Computed values

Compound	Space group	Case	Theory	Result	measured
Ni₇Hf₄Ge₆	No. 229	palladium replacing nickel (6-fold site), 7.14% Pd	LDA (VWN)	D(E) averaged from about 0.4 eV below to about 0.4 eV above E_F 0.724 states/eV per atom	-
wurtzite InP (101̄0)	No. 186	14.2 Å film	HSE06@PBE	electron affinity (EA) 3.76 eV	InP (F-43m): electron affinity = 4.4 eV (300 K)